Simulation summary

amorphous InGaZnO4 cooled from the melt at 3 K/ps, O atom (bonded to 3 In and 1 Zn; 3.29 Å from the defect) at interstitial H (charge -1; as H on metal; nearest metals In at 1.8 Å, Ga at 1.9 Å, Ga at 2.5 Å, Ga at 2.8 Å and In at 3.8 Å) / r²SCAN (remark: not checked against measurements; a learned potential made the glass; usually not the lowest form at this charge; includes a lasting rearrangement of the glass; without the cell's charged background, about 0.2 eV higher per unit of positive charge; with the core hole its sign may differ) / initial-state ΔBE(O 1s) vs. the O mean in the defect-free film 0.46 eV / initial-state O 1s core-level binding energy shift relative to the same atom in the defect-free structure -0.09 eV